Calculated properties

Li adatom on free-standing monolayer 2H-MoS2; rev-vdW-DF2 (remark: depends on the cell's size; a carrier spreads over the cell; such values missed their lab check); (+1/0) charge transition level above the VBM 1.34 eV; (+1/0) charge transition level below the CBM 0.38 eV; vacuum-referenced (+1/0) charge transition level -4.82 eV
β-Ga2O3 [C2/m], Co on Ga's site, in its lowest form at each charge; DFT-r2SCAN (remark: the spin is unsure; not checked against measurements); (0/-1) charge transition level above the VBM 2.36 eV; pressure coefficient of the (0/-1) transition level relative to the valence band maximum 43 meV/GPa; d(EC − ET)/dp, 0/-1 level 2 meV/GPa
vacancy of W in free-standing monolayer WSe2 (2H) under 2% biaxial compression; dielectric-dependent range-separated hybrid r²SCAN (remark: such values missed their lab check); (-1/-2) charge transition level above the VBM 2.36 eV; (-1/-2) charge transition level below the CBM 0.31 eV; vacuum-referenced (-1/-2) charge transition level -3.34 eV
Sb on Ga's site in free-standing monolayer GaSe; r²SCAN+rVV10 (remark: such values missed their lab check); (+2/+1) charge transition level above the VBM -0.01 eV; (+2/+1) charge transition level below the CBM 2.60 eV; vacuum-referenced (+2/+1) charge transition level -6.09 eV; (+1/0) charge transition level above the VBM 0.64 eV; (+1/0) charge transition level below the CBM 1.95 eV; vacuum-referenced (+1/0) charge transition level -5.44 eV
vanadium on Mo's site beside a vacancy of Se in free-standing monolayer 2H-MoSe2; r²SCAN+rVV10 (remark: such values missed their lab check); (+1/0) charge transition level above the VBM -0.19 eV; (+1/0) charge transition level below the CBM 1.76 eV; vacuum-referenced (+1/0) charge transition level -5.77 eV; (0/-1) charge transition level above the VBM 0.64 eV; (0/-1) charge transition level below the CBM 0.93 eV; vacuum-referenced (0/-1) charge transition level -4.94 eV
monoclinic HfO2, interstitial O, net spin 0 μB at charge +2 and 1 μB at charge +1; DFT-r2SCAN (remark: one charge would lose its carrier to a band; this method missed its lab check); (+2/+1) charge transition level above the VBM -0.02 eV; (+2/+1) charge transition level below the CBM 4.60 eV
an extra Ru atom in hydrogenated amorphous silicon nitride (SiN:H) with 20% H, mean over cells' lowest sites; HSE06 on r²SCAN geometries (remark: not checked against measurements; the glass is a bond-switching model; charge or spin leaves the guest in some cells; an electronic state is unsure; the guest binds to a flaw of the glass in some cells; this method may prefer other sites); (+3/+2) charge transition level above the VBM 0.06 eV
α-Al2O3, interstitial O complexed with Si replacing Al, in its lowest form at each charge; DFT-HSE06 (remark: not checked against measurements); (+1/-1) charge transition level above the VBM 3.90 eV; pressure coefficient of the (+1/-1) transition level relative to the valence band maximum -1 meV/GPa; d(EC − ET)/dp, +1/-1 level 52 meV/GPa
Si-I, vanadium interstitial, in its lowest form at each charge; DD-r²SCAN (remark: the spin is unsure); (+2/+1) charge transition level above the VBM 0.40 eV; pressure coefficient of the (+2/+1) transition level relative to the valence band maximum -8 meV/GPa; d(EC − ET)/dp, +2/+1 level -9 meV/GPa
Y on Mo's site in free-standing monolayer 2H-MoTe2; DFT-HSE06 (remark: such values missed their lab check); (+1/0) charge transition level above the VBM -0.15 eV; (+1/0) charge transition level below the CBM 1.72 eV; vacuum-referenced (+1/0) charge transition level -5.37 eV; (0/-1) charge transition level above the VBM 0.75 eV; (0/-1) charge transition level below the CBM 0.82 eV; vacuum-referenced (0/-1) charge transition level -4.47 eV
alpha-Si3N4 [P31c], In replacing Si, on the 6c site with 4 N neighbours at a mean 1.74 Å; DFT-HSE06 (remark: the host's gap may be too narrow; not checked against measurements); (+1/-1) charge transition level above the VBM 0.69 eV; (+1/-1) charge transition level below the CBM 5.44 eV
Al on Hf's site in free-standing monolayer 1T-HfS2; rev-vdW-DF2 (remark: such values missed their lab check); (+1/-1) charge transition level above the VBM -0.13 eV; (+1/-1) charge transition level below the CBM 1.35 eV; vacuum-referenced (+1/-1) charge transition level -6.64 eV
hexagonal GeO2, B replacing Ge, in its lowest form at each charge; DD-r²SCAN (remark: not checked against measurements); (0/-1) charge transition level above the VBM 3.47 eV; pressure coefficient of the (0/-1) transition level relative to the valence band maximum -69 meV/GPa; d(EC − ET)/dp, 0/-1 level 117 meV/GPa
monoclinic ZrO2, Sn replacing Zr, in its lowest form at each charge; DD-r²SCAN (remark: not checked against measurements); (0/-2) charge transition level above the VBM 5.01 eV; pressure coefficient of the (0/-2) transition level relative to the valence band maximum 51 meV/GPa; d(EC − ET)/dp, 0/-2 level -50 meV/GPa
cubic Y2O3 [Ia-3], Ru replacing Y, on the 8a site with 6 O neighbours at a mean 2.28 Å; r²SCAN with HSE06 band edges (remark: less sure for a partly filled d or f shell; the carriers may be the host's own; a charge may not be stable; the host's gap may be too narrow); (-1/-3) charge transition level above the VBM 5.15 eV; (-1/-3) charge transition level below the CBM 0.50 eV
4H-SiC [P63mc], Be on Si's site, on the hexagonal site of Si, net spin 1 μB at charge -1 and 0 μB at charge -2; HISS (remark: this method missed its lab check); (-1/-2) charge transition level above the VBM 1.48 eV; (-1/-2) charge transition level below the CBM 2.20 eV; vs experiment: SiC (phase not stated): defect level above the valence band = 0.6 eV (for Be, Hall mobility, acceptor, one of two levels of double acceptor, simplified analysis, Hall measurements), defect level above the valence band = 0.42 eV (for Be, Hall mobility, acceptor, one of two levels of double acceptor, simplified analysis, Hall measurements)